formula & symmetry & system & observed & theory & remark & result \\
\hline
Cr2ZrN3 & Immm & - & - & DFT (PBE) & - & density 6.493 g/cm³; mean distance to the nearest neighbour 2.091 Å; lattice constant a 3.083 Å; lattice constant b 4.355 Å; lattice constant c 9.038 Å; mean distance from the Cr site to its 6 nearest neighbours 2.134 Å \\
wurtzite CdS & P63mc & - & shear modulus 15 GPa, Young's modulus 42 GPa, C11 85.65 GPa (hexagonal, single crystal, constant electric field), C12 52.08 GPa (hexagonal, single crystal, 298 K), C13 46.4 GPa (hexagonal (6mm), single crystal), C33 93.61 GPa (hexagonal, single crystal, 298 K) & SevenNet-0+D3(BJ) (machine-learned potential) & - & shear modulus (Hill average) 13.19 GPa; Young's modulus (Hill average) 36.83 GPa; elastic constant C11 77.74 GPa; elastic constant C12 53.76 GPa; elastic constant C13 45.36 GPa; elastic constant C33 86.99 GPa \\
Al5ZrC6 & C2/m & - & - & MACE-MPA-0 (machine-learned potential) & - & volume 11 Å³ per atom \\
monoclinic disodium carbonate & - & - & - & vdW-DF-cx & - & calculated smallest direct gap 4.216 eV \\
RuHfSr2O6 & P4/mmm & - & - & DFT (PBEsol) & - & density of states within about 0.2 eV of the Fermi level 0.403 states/eV per atom; spin polarisation near the Fermi level 2.46 %; largest spin moment on one atom 0.742 μB \\
AlGaPSb & Pmm2 & -1% biaxial strain parallel to (010) & - & r2SCAN meta-GGA & - & calculated band gap 0.6 eV \\
IrMoSi & F-43m & - & - & DFT (PBE) & without LO-TO splitting & highest zone-center phonon frequency 284 cm⁻¹ \\
HgCd4Te5 & Imm2 & - & - & Stillinger-Weber (force field) & - & volume 34 Å³ per atom \\
WNb2TaC2 & P3m1 & -1% biaxial strain parallel to (0001) & - & MACE-MPA-0 (machine-learned potential) & - & energy relative to the unstrained cell 4.269 meV/atom; mean in-plane stress, positive in tension -5.142 GPa \\
TiNi2O5 & C2/c & - & - & PBE+U & - & formation energy -1.8 eV per atom \\
Ta2F & Fmmm & - & - & DFT (PBEsol) & - & lowest optical phonon at the zone centre (negative if imaginary) 80.42 cm⁻¹ \\
CeLaO3 & P3m1 & +2.4% biaxial strain in (0001), no Poisson relaxation & - & PBEsol+D3(BJ) & - & largest spin moment on one atom 0.803 μB \\
SnGe3Se2Te2 & Pm & - & - & HSE06@PBE & - & calculated smallest direct gap 0.947 eV \\
Pb11Bi & Pmm2 & -0.8% uniaxial strain along [001] & - & DFT (PBEsol) & - & density 11.60 g/cm³ \\
zinc-blende GaAs & F-43m & -0.75% biaxial strain in the (110) plane & - & GFN1-xTB (tight binding) & - & energy relative to the unstrained cell 0.917 meV/atom; mean in-plane stress, positive in tension -0.817 GPa \\
rutile iron difluoride & - & +2.25% shear deformation between [110] and [001] & FeF2 (amorphous): saturation moment per atom 1.3 μB (film, approximate; saturated at high field, below 21 K, magnetization) & r2SCAN+rVV10 & - & net magnetic moment 0.0 μB per atom \\